When gaseous NEt (name: ethylnitrene) is calculated with ωB97X-D3(BJ), the zero-point energy EZP is 1.815 eV, the lowest harmonic vibrational frequency is 225 1/cm and the maximum harmonic vibrational wavenumber is 3156 1/cm.
When gaseous RhCp(CNMe)⁻ (doublet, anion of: (cyclopentadienyl)(methyl isocyanide)rhodium) is calculated with ωB97X-D3(BJ), the zero-point energy EZP is 3.517 eV.